DFT results

Q: What does HSE06 give for Ar migration by the interstitial mechanism in wurtzite BeO in P63mc (path: the lowest for long-range travel, charge 0) (remark: a rival form or path lies close; not checked against measurements)?
A: The migration volume (positive if pressure raises the barrier) is -0.7 Å³, the slope of the migration barrier with tensile biaxial strain in the (001) plane is -278 meV/%, the slope of the migration barrier with tensile strain under uniaxial stress along [100] (minimum over orientations) is -159 meV/% and the slope of the migration barrier with tensile strain under uniaxial stress along [100] (maximum over orientations) is 5 meV/%.

Task: estimate the GGA-PBEsol result for diffusion of gallium-site scandium via gallium vacancies in cubic GaP (path: the lowest for long-range travel, charge -3) (remark: a rival form or path lies close; not checked against measurements).
Answer: migration volume (positive if pressure raises the barrier) -0.7 Å³, slope of the migration barrier with tensile biaxial strain in the (001) plane (minimum over orientations) -40 meV/%, slope of the migration barrier with tensile biaxial strain in the (001) plane (maximum over orientations) 67 meV/%, slope of the migration barrier with tensile strain under uniaxial stress along [110] (minimum over orientations) -30 meV/% and slope of the migration barrier with tensile strain under uniaxial stress along [110] (maximum over orientations) 70 meV/%

Q: What does GGA-PBEsol give for diffusion of silver-site platinum via silver vacancies in 3C-Ag (path: the lowest for long-range travel) (remark: a rival form or path lies close; this method missed its lab check)?
A: The migration volume (positive if pressure raises the barrier) is 2.8 Å³, the slope of the migration barrier with tensile biaxial strain in the (111) plane (minimum over orientations) is -32 meV/%, the slope of the migration barrier with tensile biaxial strain in the (111) plane (maximum over orientations) is -16 meV/%, the slope of the migration barrier with tensile strain under uniaxial stress along [100] (minimum over orientations) is -71 meV/% and the slope of the migration barrier with tensile strain under uniaxial stress along [100] (maximum over orientations) is 31 meV/%.

Task: estimate the GGA-PBEsol result for diffusion of carbon-site bismuth via carbon vacancies in C in #227 (path: the lowest for long-range travel, charge -1) (remark: depends on the cell's size; the same calculation in r2SCAN missed its lab check).
Answer: migration volume (positive if pressure raises the barrier) 5.9 Å³, slope of the migration barrier with tensile biaxial strain in the (001) plane (minimum over orientations) -493 meV/%, slope of the migration barrier with tensile biaxial strain in the (001) plane (maximum over orientations) 124 meV/%, slope of the migration barrier with tensile strain under uniaxial stress along [110] (minimum over orientations) -244 meV/% and slope of the migration barrier with tensile strain under uniaxial stress along [110] (maximum over orientations) 361 meV/%

Q: What does GGA-PBEsol give for Pd migration by the interstitial mechanism in zinc-blende InP in F-43m (path: the lowest for long-range travel, charge 0) (remark: the same calculation in r2SCAN missed its lab check)?
A: The migration volume (positive if pressure raises the barrier) is 1.8 Å³, the slope of the migration barrier with tensile biaxial strain in the (001) plane (minimum over orientations) is -8 meV/%, the slope of the migration barrier with tensile biaxial strain in the (001) plane (maximum over orientations) is -3 meV/%, the slope of the migration barrier with tensile strain under uniaxial stress along [110] (minimum over orientations) is -21 meV/% and the slope of the migration barrier with tensile strain under uniaxial stress along [110] (maximum over orientations) is 18 meV/%.

Task: estimate the r²SCAN result for Pd migration by the interstitial mechanism in rhombohedral LaAlO3 in R-3c (path: the lowest for long-range travel, charge +2) (remark: rough, as the host's stress is far from linear; depends on the cell's size; not checked against measurements).
Answer: migration volume (positive if pressure raises the barrier) 4.8 Å³, slope of the migration barrier with tensile biaxial strain in the (001) plane -214 meV/%, slope of the migration barrier with tensile strain under uniaxial stress along [100] (minimum over orientations) -224 meV/% and slope of the migration barrier with tensile strain under uniaxial stress along [100] (maximum over orientations) 40 meV/%

Task: estimate the GGA-PBEsol result for C migration by the interstitial mechanism in HfSiO4 in I41/amd (path: the lowest for long-range travel along one line, charge +4) (remark: a rival form or path lies close; not checked against measurements).
Answer: migration volume (positive if pressure raises the barrier) 0.5 Å³, slope of the migration barrier with tensile biaxial strain in the (001) plane -5 meV/%, slope of the migration barrier with tensile strain under uniaxial stress along [100] (minimum over orientations) -89 meV/% and slope of the migration barrier with tensile strain under uniaxial stress along [100] (maximum over orientations) 85 meV/%

Q: What does HSE06 give for N migration by the interstitial mechanism in Cu2O in Pn-3m (path: the lowest for long-range travel, charge +1) (remark: a rival form or path lies close; not checked against measurements)?
A: The migration volume (positive if pressure raises the barrier) is -3.9 Å³.